Relaxed structures from a DFT study of an As vacancy near the interface of Al2O3 on In0.5Ga0.5As(110)

They can include metastable forms and reference structures, such as a clean host or a free molecule. Learned potentials proposed many of the starting structures, and made any amorphous part.

A periodic cell (Al120As107Ga60H8In48O180, charge -3), relaxed in HSE06:
523
Lattice="11.849 12.4576 0 -11.849 12.4576 0 0.4713 -0.3127 30.4117" pbc="T T T"
As 1.642 4.081 0.165
As 1.621 8.179 0.212
As 7.375 8.233 0.173
As -4.482 8.257 0.193
As 1.641 16.544 0.173
As 1.639 20.639 0.195
As -10.227 12.372 0.327
As 1.644 12.388 0.305
As -4.018 16.592 0.441
As 7.818 16.59 0.421
Ga 3.093 6.137 0.505
Ga 3.103 18.594 0.493
Ga -2.751 14.368 0.642
Ga 9.084 14.351 0.624
Ga -2.946 6.45 0.676
Ga -2.903 10.036 0.736
Ga 8.954 10.018 0.687
Ga -2.921 18.898 0.66
Ga 2.752 10.242 0.817
As -4.087 12.282 0.838
As 7.75 12.263 0.807
Ga -9.116 10.245 0.856
Ga -9.107 14.491 0.877
Ga 2.745 14.506 0.892
H -3.274 12.302 2.118
H 8.565 12.274 2.087
In 0.222 4.077 2.375
In 0.235 16.542 2.39
In 0.287 20.627 2.448
In -5.778 8.164 2.482
In 0.275 8.174 2.46
In 6.077 8.154 2.469
In -11.681 12.304 2.511
In 0.18 12.313 2.495
In -5.725 16.57 2.506
In 6.124 16.569 2.497
As -1.363 1.978 2.625
As 4.445 6.112 2.591
As -1.407 6.152 2.569
As -7.43 10.205 2.628
As 4.417 10.197 2.616
As -1.35 14.444 2.64
As -7.387 14.521 2.619
As 4.466 14.518 2.629
As -1.399 18.612 2.571
As 4.452 18.571 2.581
As -1.399 22.646 2.613
As -1.393 10.202 2.652
In -5.998 12.347 2.707
In 5.851 12.339 2.696
As 1.686 4.04 4.59
Ga -2.816 6.106 4.644
As 1.735 8.144 4.633
As -4.216 8.166 4.599
As 7.621 8.158 4.6
Ga 8.997 10.225 4.632
As -10.127 12.322 4.634
As 1.725 12.324 4.629
As -4.191 16.489 4.631
As 1.694 16.503 4.604
As 7.66 16.48 4.62
As 1.739 20.6 4.631
Ga 3.125 6.074 4.674
Ga -8.778 10.229 4.714
Ga -2.854 10.241 4.669
Ga 3.072 10.229 4.709
As -4.25 12.328 4.681
As 7.597 12.314 4.667
Ga -8.784 14.432 4.697
Ga -2.843 14.403 4.667
Ga 3.068 14.436 4.709
Ga 9.001 14.389 4.654
Ga 3.135 18.535 4.664
Ga -2.809 18.567 4.656
As -1.492 1.906 6.726
In 0.098 3.986 6.685
As -1.484 6.071 6.724
In -5.798 8.137 6.705
In 6.046 8.133 6.72
In 0.102 8.152 6.685
As -7.386 10.222 6.742
As -1.482 10.242 6.717
As 4.456 10.222 6.745
In 0.119 12.319 6.709
As -1.488 14.384 6.74
In 6.067 16.445 6.726
In -5.79 16.46 6.734
In 0.118 16.46 6.711
As -1.485 18.532 6.747
As 4.468 18.512 6.728
In 0.119 20.599 6.7
As -1.481 22.677 6.668
In 0.115 24.753 6.711
As 4.442 6.061 6.75
In -5.816 12.318 6.791
In 6.039 12.31 6.788
As -7.412 14.397 6.758
As 4.44 14.387 6.768
Ga 9.014 10.199 8.747
As 1.65 3.965 8.797
Ga -2.857 6.04 8.808
Ga 3.024 6.038 8.795
As -4.205 8.128 8.782
As 1.677 8.137 8.77
As 7.619 8.13 8.805
Ga -8.784 10.181 8.796
Ga -2.861 10.222 8.785
Ga 3.058 10.213 8.802
As -10.154 12.268 8.789
As 1.685 12.29 8.803
As 7.635 12.273 8.841
Ga 9.006 14.341 8.835
Ga -8.812 14.357 8.826
Ga -2.855 14.369 8.84
As -4.217 16.446 8.824
As 1.68 16.429 8.819
As 7.633 16.415 8.823
Ga 3.07 18.5 8.779
As 1.696 20.565 8.782
As -4.229 12.3 8.856
Ga 3.069 14.361 8.86
Ga -2.84 18.525 8.857
As 4.394 6.017 10.836
In 0.064 8.12 10.846
As -7.391 10.175 10.827
As -1.526 10.212 10.85
As 4.445 10.199 10.838
As 4.449 18.476 10.816
As -1.476 22.601 10.76
As -1.504 1.839 10.921
In 0.073 3.921 10.914
As -1.507 6.018 10.887
In -5.823 8.093 10.853
In 5.991 8.09 10.887
In -5.872 12.293 10.92
In 0.086 12.292 10.896
As 4.457 14.297 10.928
As -7.462 14.36 10.901
As -1.525 14.363 10.932
In -5.849 16.409 10.89
In 6.024 16.39 10.917
In 0.073 16.45 10.925
In 0.12 24.673 10.898
In 6.113 12.228 10.994
As -1.521 18.527 10.951
In 0.184 20.573 10.951
Ga 3.033 18.604 12.844
Ga -2.929 5.972 12.941
Ga 3.031 6.006 12.902
As 1.686 8.101 12.883
Ga -8.785 10.083 12.876
Ga -3.002 10.212 12.855
Ga 3.088 10.168 12.902
As 1.72 12.259 12.946
As 1.673 3.929 12.998
As 7.501 8.033 12.992
As -4.277 8.067 12.962
Ga 9.228 9.893 12.973
As -10.104 12.197 12.955
As -4.354 12.288 13.042
Ga 8.962 14.229 13.029
Ga -8.822 14.293 13.012
Ga -2.947 14.33 13.012
Ga 3.068 14.371 13.006
As 7.58 16.343 13.03
As -4.354 16.377 13.033
As 1.721 16.469 12.962
Ga -2.972 18.441 13.032
As 7.725 12.076 13.059
As 1.581 20.582 13.142
As -1.588 10.195 14.817
In -0.133 24.199 14.789
As -1.287 1.698 14.949
In -0.031 8.127 14.853
In -0.034 12.287 14.889
As -1.532 5.985 14.981
As 4.26 6 15.035
As -7.338 10.196 14.96
As 4.438 10.172 14.956
As -1.438 14.454 14.989
In 0.06 16.603 15.001
As 4.333 18.479 14.961
As -1.558 18.675 15.03
In -1.017 21.451 14.978
In 0.073 3.922 15.087
In -5.871 8.047 15.073
In 5.934 8.024 15.127
As 4.45 14.332 15.104
In 6.135 12.223 15.187
As -7.522 14.299 15.188
In -5.955 16.383 15.157
In 6.003 16.421 15.177
In -5.719 12.298 15.354
Ga 2.419 18.845 16.545
Ga -9.1 9.86 16.628
Ga 9.014 9.844 16.722
Ga 2.53 6.369 16.788
Ga 2.782 10.03 16.76
As 0.904 20.766 16.767
Ga -2.897 10.199 16.895
As -10.153 12.134 16.907
As 1.623 12.273 16.919
Ga 2.771 14.462 16.93
Ga 9.396 13.526 17.008
As 7.966 16.048 16.996
As -4.072 16.163 17.035
Ga -2.988 18.363 17.022
Ga -2.895 5.86 17.053
As 1.089 8.273 17.116
Ga -9.128 14.434 17.099
As -4.253 7.976 17.178
As 7.404 7.861 17.311
As 7.646 11.932 17.293
Ga -2.325 14.194 17.309
As 1.402 16.65 17.269
As 1.316 4.123 17.407
As -4.045 12.341 17.399
H -8.421 9.392 18.12
H 3.609 9.825 18.124
O 3.372 19.17 18.188
Al -0.287 23.682 18.227
O -1.475 10.032 18.273
H 7.227 16.116 18.33
H -4.889 16.263 18.317
O -1.455 22.38 18.253
O 3.495 6.699 18.371
O 10.702 12.747 18.488
O -1.161 15.323 18.453
O 3.372 14.019 18.816
O -1.933 5.462 18.921
O -8.415 13.913 18.909
O -2.014 18.01 18.875
O -1.377 12.988 18.983
O 4.928 16.63 19.019
Al -0.622 16.935 19.07
Al -0.641 4.268 19.185
Al -0.832 11.402 19.172
Al 2.108 12.723 19.246
O -1.349 2.728 19.322
Al -9.602 12.524 19.273
O -7.207 16.741 19.273
Al 3.74 17.873 19.289
Al 3.814 20.502 19.284
Al 3.901 8 19.49
O -6.597 9.125 19.53
Al -4.778 8.508 19.579
O 5.229 9.168 19.627
O 8.018 9.993 19.648
O 0.812 23.579 19.624
Al 3.308 5.472 19.693
Al 7.061 8.537 19.679
Al -2.056 9.174 19.727
O -3.769 9.937 19.672
Al -0.605 1.288 19.835
O -3.02 7.733 19.845
O 0.809 11.32 19.773
Al -2.089 21.767 19.773
Al -0.705 14.338 19.926
Al 3.995 15.258 19.9
Al -7.932 15.232 20.005
O -3.051 20.274 19.971
O -5.578 11.67 20.059
O 6.27 11.705 20.069
O -8.597 11.234 20.206
O 3.258 11.488 20.229
O 1.098 13.934 20.221
O 2.765 16.657 20.171
O 1.17 1.188 20.262
O 2.507 3.89 20.338
Al -2.873 6.108 20.277
O 2.415 8.671 20.313
O -5.957 14.889 20.305
O 5.925 14.864 20.326
Al -5.792 16.647 20.318
Al 6.206 16.587 20.252
Al -2.947 18.607 20.253
O 4.548 19.127 20.282
O 2.268 20.84 20.292
O 1.652 6.132 20.401
Al -6.928 10.642 20.358
Al 4.89 10.742 20.37
O 0.645 18.224 20.372
O -4.542 5.488 20.467
O -4.62 17.975 20.517
Al 1.873 22.557 20.503
O 4.408 6.681 20.591
Al 1.965 10.329 20.566
O -0.484 8.616 20.676
O -1.744 10.807 20.738
Al -3.776 11.294 20.713
Al -5.541 13.274 20.698
Al 6.378 13.264 20.732
O -0.907 16.112 20.727
O -0.552 21.084 20.712
Al 8.159 11.255 20.801
Al 1.022 7.644 20.939
O 9.936 10.753 20.936
Al 0.766 19.913 20.854
O -0.309 4.479 20.973
O 8.116 13.09 21.033
O -3.804 13.087 21.054
O -5.116 8.016 21.35
Al 1.618 17.148 21.42
Al 1.442 4.672 21.531
Al -5.98 6.435 21.462
O 6.666 8.041 21.455
Al 5.839 6.436 21.606
O 10.765 13.585 21.602
O -1.19 13.699 21.644
O 3.557 14.67 21.582
Al 1.867 14.32 21.747
O -8.261 14.597 21.704
Al 1.882 1.855 21.751
O 5.361 17.067 21.773
Al -0.638 10.028 21.95
O -6.497 17.044 21.915
O -2.067 18.454 21.857
O -2.127 6.084 21.951
Al -0.685 22.492 21.976
O -6.817 10.25 22.115
O -6.509 12.958 22.091
O 5.364 13.024 22.104
Al 9.128 13.952 22.133
O 1.203 22.519 22.137
O 1.221 10.045 22.156
O 4.957 10.349 22.157
Al -2.84 13.935 22.201
Al -1.652 16.737 22.206
Al -1.502 4.425 22.275
O -4.07 10.566 22.363
O 7.671 10.603 22.437
O -2.908 3.248 22.523
Al -5.342 9.303 22.52
O 1.16 15.729 22.484
O 1.105 3.138 22.613
Al 6.404 9.354 22.581
O -3.092 15.659 22.602
O 2.585 17.98 22.642
O 0.587 7.148 22.701
O 0.553 19.59 22.68
O 2.509 5.362 22.853
O 1.414 13.028 22.898
Al 4.835 14.57 22.902
Al -0.281 0.47 23.045
Al -1.197 7.259 23.009
O -10.351 12.998 22.964
Al -0.376 12.95 23.009
Al -6.999 14.501 23.009
O 5.137 19.145 23.043
Al -1.235 19.695 22.957
O 5.155 6.631 23.219
O -1.405 8.978 23.169
Al -7.037 11.682 23.227
Al 4.275 17.579 23.213
O -1.395 21.414 23.233
Al 4.252 5.066 23.332
O -0.787 11.318 23.284
O 11.085 11.324 23.344
Al 4.804 11.783 23.274
O 8.948 13.022 23.647
Al 1.975 9.742 23.718
O -2.906 12.962 23.684
O -0.709 16.894 23.676
Al 1.977 22.209 23.686
O -0.651 4.517 23.78
O 6.527 14.646 23.812
O 2.881 20.711 23.794
O 2.882 8.25 23.854
Al -3.872 11.449 23.922
Al 7.974 11.506 23.946
O -5.371 14.498 23.911
Al 1.944 19.156 23.854
Al 1.957 6.661 23.951
Al 7.762 15.913 24.01
O 4.284 15.979 23.967
O -5.669 8.752 24.14
O -8.594 10.941 24.117
O 3.154 11.047 24.124
O 4.067 13.345 24.072
Al -4.215 15.821 24.103
O -7.539 15.929 24.088
O 6.088 8.817 24.211
O -5.563 11.734 24.211
O -7.698 13.237 24.167
Al 0.474 15.506 24.241
O -0.633 1.622 24.329
Al 0.515 3.05 24.331
O 6.284 11.89 24.268
O -0.663 14.076 24.325
Al 4.527 20.168 24.331
Al 4.507 7.692 24.441
Al 2.351 13.032 24.43
Al -9.443 13.095 24.487
Al -1.113 10.118 24.584
O 7.097 17.356 24.566
O -1.724 19.208 24.582
Al -1.098 22.576 24.611
O -1.658 6.833 24.658
O -4.844 17.278 24.66
O 3.599 18.548 24.826
O 0.71 9.764 24.916
O -2.961 10.354 24.941
O 2.053 14.724 24.909
O 0.739 22.226 24.918
O 2.105 2.283 25.032
O 3.571 6.101 24.956
O 8.892 10.419 24.97
Al 6.224 13.44 25.156
Al -2.322 13.791 25.202
Al 9.571 13.826 25.175
Al -0.605 17.847 25.208
Al -0.567 5.428 25.308
Al -5.82 13.2 25.257
O -2.996 15.426 25.342
O 8.908 15.477 25.299
O 0.927 6.486 25.449
O 0.919 18.903 25.352
Al 3.699 15.262 25.465
Al -8.123 15.32 25.621
O 0.253 16.349 25.802
O 0.273 3.901 25.892
Al -5.281 8.549 25.861
Al 6.545 8.549 25.911
Al -8.502 11.051 25.942
O 7.83 13.095 25.92
Al 3.265 11.048 25.973
O -9.745 12.302 26.031
O 2.045 12.325 26.025
O -4.109 12.99 25.952
O -4.292 7.077 26.076
O -7.017 8.221 26.059
O -4.317 19.519 26.067
Al -2.565 19.521 26.115
Al -4.939 5.364 26.217
Al -2.544 7.104 26.166
O 4.831 8.175 26.17
O 5.063 14.301 26.247
O 4.87 11.265 26.325
O -6.914 11.498 26.323
Al -4.975 17.811 26.285
O -1.072 10.352 26.367
O -6.815 14.299 26.357
O -1.049 22.785 26.395
Al 3.802 18.095 26.54
O 3.018 16.468 26.649
Al 3.8 5.682 26.672
O -1.623 18.148 26.722
O 3.019 4.052 26.785
O -1.638 5.709 26.777
Al 0.645 9.979 26.779
Al -2.855 10.147 26.768
Al 9.001 10.129 26.774
O 10.151 13.959 26.834
O 2.552 22.201 26.819
Al 0.692 22.435 26.761
O 2.494 9.731 26.851
O 7.166 9.834 26.941
O -4.696 9.858 26.887
O -1.733 13.908 26.853
O 5.399 17.912 26.94
O 5.393 5.448 27.07
Al -2.847 15.544 27.138
Al 9.036 15.557 27.116
Al 1.214 19.3 27.098
Al 1.209 6.879 27.196
Al 1.347 16.155 27.17
Al 1.351 3.718 27.282
O -2.394 8.43 27.308
O -2.376 20.849 27.251
O 7.753 16.794 27.43
O 2.936 19.438 27.376
O 2.922 7.017 27.497
Al 3.755 8.625 27.544
O -4.097 16.799 27.485
Al 3.771 21.043 27.468
O 0.298 8.324 27.614
O 0.341 20.755 27.564
Al 5.755 10.723 27.699
Al -6.073 10.755 27.675
Al -3.916 12.835 27.708
Al 7.948 12.849 27.682
O 0.972 2.015 27.828
Al -10.056 12.823 27.789
Al 1.769 12.833 27.785
O 0.958 14.485 27.79
O 0.501 11.514 27.948
O 9.094 11.522 27.937
O 0.782 17.746 27.903
O 0.533 23.96 27.935
O 0.762 5.322 27.982
O -2.762 11.507 27.97
Al 4.982 13.7 27.998
Al -6.868 13.689 28.089
Al -0.738 1.901 28.231
O 6.299 12.37 28.195
O 3.407 13.074 28.198
Al -0.747 14.355 28.219
O 8.097 14.487 28.244
O -1.423 3.553 28.316
O -5.543 12.354 28.294
O -8.445 13.062 28.292
O -3.774 14.478 28.262
O -1.428 16.004 28.287
Al -0.956 17.699 28.301
Al -0.975 5.255 28.357
O -7.062 9.566 28.449
Al -1.188 8.294 28.641
O 4.77 9.576 28.563
Al -1.158 20.727 28.578
Al 10.748 11.507 28.736
Al -1.118 11.522 28.78
Al -4.869 15.799 28.847
Al 6.989 15.805 28.804
O 5.47 15.057 28.928
O -6.38 15.042 29.028
O -1.307 19.081 29.316
O -1.334 6.641 29.364
O -1.262 22.292 29.439
O -1.26 9.859 29.5
O -1.139 13.213 29.487
O 10.707 13.19 29.467
H 4.638 18.28 29.741
H 4.634 5.833 29.763
